Ga2N3Sc (Cmc21, No. 36) | r2SCAN meta-GGA | volume per atom: 12 Å³ per atom